Simulation summary

As measured, PbS (Fm-3m) has an ionisation energy of 5 eV (photoemission threshold). r2SCAN+rVV10 predicts that a (011)-oriented PbS surface (space group #62) (terminated by S over Pb, from the bulk band edges) has an ionization energy of 4.93 eV. r2SCAN+rVV10 with HSE06 band edges gives a substitutional Se impurity at the Sb site in Ba5Sb4 (space group #64) (site 8d at 0.2 0 0, in the growth that favours it most) a formation energy with Fermi level in mid gap of 0.33 eV.